the gas-phase protolysis NbF5 + CH3CH(CH3)OH → Nb(CH3CH(CH3)O)F4 + HF
functional: transition-state theory with Eckart tunneling on ωB97M-V//ωB97X-D3(BJ)
remark: this method missed its lab check on rates; overstated, as the saddle lies below the reactants
log10 k$_{HPL}$ at 100 °C (k in cm³/molecule/s): -14.1
log10 k$_{HPL}$ at 200 °C (k in cm³/molecule/s): -14.3
log10 k$_{HPL}$ at 300 °C (k in cm³/molecule/s): -14.4
log10 k$_{HPL}$ at 400 °C (k in cm³/molecule/s): -14.5

beryllium-doped wurtzite ZnO (25% of cation sites), (0001) growth plane, 0% biaxial strain, disorder represented by a single quasi-random Zn$_{36}$Be$_{12}$O$_{48}$ supercell
functional: r2SCAN+rVV10
remark: not checked against measurements
lattice constant a: 3.089 Å
c-axis lattice parameter: 4.976 Å

alpha-quartz SiO$_{2}$ (space group No. 154), oxygen vacancy defect neighboring hafnium substituting for silicon (VO–HfSi), net magnetization 1 μB (q = +1), 0 μB (q = 0)
functional: DFT-r2SCAN
remark: one charge is never the lowest (negative U); such values missed their lab check
lattice relaxation energy in charge state +1, starting from the relaxed structure of charge state 0: 1.35 eV
HR factor, q = +1, starting at the q = 0 geometry: 33
effective phonon frequency ħΩ for charge state +1 in the +1/0 configuration coordinate diagram: 34 meV
lattice relaxation energy in charge state 0, starting from the relaxed structure of charge state +1: 1.54 eV
HR factor, q = 0, starting at the q = +1 geometry: 31
effective phonon frequency ħΩ for charge state 0 in the +1/0 configuration coordinate diagram: 43 meV

the reaction Ir(CH2CHCH2)* → Ir* + CH2CHCH2* on Ir(111)
functional: r2SCAN+rVV10//rev-vdW-DF2
remark: this method puts whole depositions too far uphill
reaction energy for separately adsorbed reactants and products: 0.54 eV

the reaction CCN* → CN* + C* on Si-terminated PtSi(011) (axes b < a < c)
functional: harmonic transition-state theory on rev-vdW-DF2
remark: this method missed its lab check on barriers; the surface itself rearranges
decadic logarithm of the forward rate coefficient in s⁻¹ at 200 °C: -9.6
decadic logarithm of the forward rate coefficient in s⁻¹ at 300 °C: -5.7
decadic logarithm of the forward rate coefficient in s⁻¹ at 400 °C: -2.9
log10 of the reverse rate constant in s⁻¹ at 300 °C, per site at unit coverages: 1.6

S at the Σ19 (331)[1-10] symmetric tilt grain boundary in fcc Cu, substituting on the most compressed Cu site, one solute atom per 1.11 nm²
functional: DFT-r2SCAN
remark: this method missed its lab check
solute segregation energy, referenced to a substitutional site in bulk Cu (negative values favour segregation): -0.04 eV

gaseous AsH(CF3)⁺, singlet, rearranged, cation of: hydrido(trifluoromethyl)arsenic
functional: ωB97X-D3(BJ)
Hirshfeld charge on As: 0.57 e
Hirshfeld charge on H: 0.06 e

Si(111) with one H on each top Si atom, etch step (*Si)3SiH + H2(g) → (*Si)2SiH2 + *SiH (H2 breaking the Si-Si back bond), A = 1.15 nm² per surface cell
functional: transition-state theory on HSE06-D3(BJ)//r2SCAN+rVV10
remark: r2SCAN+rVV10 missed its lab check on barriers
log10 of the pseudo-first-order rate constant in s⁻¹ per free site, from the gas at 1 Torr and 25 °C: -42.7
log10 of the pseudo-first-order rate constant in s⁻¹ per free site, from the gas at 1 Torr and 250 °C: -22.5
log10 of the pseudo-first-order rate constant in s⁻¹ per free site, from the gas at 1 Torr and 600 °C: -11.8

wurtzite AlN with Zn on 25% of the cation sites and V on 12.5% of the cation sites, stress-free, one quasi-random Al30Zn12V6N48 cell
functional: DFT-HSE06
basal-plane static dielectric constant at fixed strain: 10.66
static dielectric tensor component ε$_{33}$ at fixed strain: 13.13

individual Ta atom on the (111) surface of Ni
functional: transition-state theory on r2SCAN+rVV10 with RPBE's prefactor
remark: this method missed its lab check on barriers
hopping rate per path in the easiest direction at 25 °C: 1.3e+10 s⁻¹
hopping rate per path in the easiest direction at 100 °C: 3.7e+10 s⁻¹

a-InGaZnO (In:Ga:Zn = 2:3:1), In atom (neighbours O at 2.09, 2.10, 2.10 and 2.25 Å; nearest metal Ga at 3.21 Å; 2.03 Å from the defect) with the most spin in its sphere at an O vacancy holding one H (charge 0; as H on metal; the missing O was bonded to 2 In, 1 Ga and 1 Zn; nearest metals In at 1.9 Å, In at 2.0 Å, In at 2.6 Å, In at 2.8 Å and Ga at 3.4 Å)
functional: DFT-r2SCAN
remark: a learned potential made the glass; this form is never the stable one in HSE06
s contribution to the local spin moment in the PAW sphere: 0.064 electrons
p contribution to the atom's net spin in its projector augmented-wave (PAW) sphere: 0.036 electrons
atomic d spin population ρ$_{d}$ within the PAW radius: 0.014 electrons

fluorinated alpha-Al$_{2}$O$_{3}$(0001), 10.2 F/nm², ligand transfer F* + SiCl4 → Cl* + SiFCl3, which hands Cl to a top Al atom (originally bonded to 2 O and 2 F), A = 1.37 nm² per surface cell
functional: transition-state theory on r2SCAN+rVV10
remark: this method missed its lab check on barriers; the starting site has a lower form
log10 of the pseudo-first-order rate constant in s⁻¹ per free site, from the gas at 1 Torr and 150 °C: -1.1
log10 of the pseudo-first-order rate constant in s⁻¹ per free site, from the gas at 1 Torr and 250 °C: -0.7
log10 of the pseudo-first-order rate constant in s⁻¹ per free site, from the gas at 1 Torr and 350 °C: -0.4
log10 k$_{ads}$→TS (s⁻¹) at 150 °C, adsorbed state as reactant: 6.1
log10 k$_{ads}$→TS (s⁻¹) at 250 °C, adsorbed state as reactant: 7.2
log10 k$_{ads}$→TS (s⁻¹) at 350 °C, adsorbed state as reactant: 7.9